Calculated properties

r²SCAN+SOC predicts that Ta3ZrTi2N6 [P4/mmm] has a density of states within about 0.4 eV of the Fermi level of 0.421 states/eV per atom.
r²SCAN+rVV10 gives Ta2MoVS8 [Pmm2] a density of states within about 0.4 eV of the Fermi level of 0.317 states/eV per atom, a spin polarisation near the Fermi level of -11.47 % and a largest spin moment on one atom of 1.363 μB.
r²SCAN+D4+SOC gives Cd3In3Bi3SeS2 [Cm] a density of states within about 0.4 eV of the Fermi level of 0.060 states/eV per atom.
PBEsol gives Nb2Mo2SSe7 [P3m1] a density of states within about 0.4 eV of the Fermi level of 0.402 states/eV per atom.
OFR2 gives Mg2NbPb [C2/m] a density of states within about 0.4 eV of the Fermi level of 0.645 states/eV per atom.
r²SCAN+rVV10 predicts that MgSc3Fe2 [P4/mmm] (remark: doubtful: the cells may be in different spin or electronic states, so their differences needn't come from the stated change) has a density of states within about 0.4 eV of the Fermi level of 0.875 states/eV per atom.
PBEsol gives SrMn2P2 [Fmmm] a density of states within about 0.4 eV of the Fermi level of 0.709 states/eV per atom, a spin polarisation near the Fermi level of -33.13 %, a highest zone-centre vibration of the computed cell of 402.6 cm⁻¹ and a largest spin moment on one atom of 1.384 μB.
LDA predicts that TiS [P63/mmc] has a density of states within about 0.4 eV of the Fermi level of 0.636 states/eV per atom.
LDA predicts that Zr4Mo4Al3Ga [Amm2] (ε_biax = +2.4% in the (001) plane, all other strains zero) has a density of states within about 0.4 eV of the Fermi level of 0.591 states/eV per atom.
r²SCAN+SOC gives Sn7Ge3PbSi [P3m1] (under 3 GPa) a density of states within about 0.4 eV of the Fermi level of 0.061 states/eV per atom.
r²SCAN+D3(BJ)-ATM gives TiMo2Zr6N3 [C2/m] a density of states within about 0.4 eV of the Fermi level of 0.658 states/eV per atom and an energy of mixing from MoZr2N and TiZr2N in the Immm structure of -18.68 meV/atom.
PBEsol gives LaAl3C3 [P63/mmc] a density of states within about 0.4 eV of the Fermi level of 0.225 states/eV per atom, a shear modulus (Hill average) of 118.5 GPa, a Young's modulus (Hill average) of 280.8 GPa, an elastic constant C11 of 292.5 GPa, an elastic constant C12 of 74.20 GPa and an elastic constant C13 of 70.77 GPa.
r2SCAN predicts that As2SSe2 [Immm] has a density of states within about 0.4 eV of the Fermi level of 0.340 states/eV per atom.
AM05 predicts that Sn3Si4C3 [Cm] has a density of states within about 0.4 eV of the Fermi level of 0.187 states/eV per atom.
r2SCAN predicts that TaAu4 [C2/m] (using the VAu4 cell parameters) has a density of states within about 0.4 eV of the Fermi level of 0.687 states/eV per atom and a highest zone-centre vibration of the computed cell of 154.5 cm⁻¹.
PBEsol gives Pt3RhCu2Al6 [I4mm] a density of states within about 0.4 eV of the Fermi level of 0.348 states/eV per atom.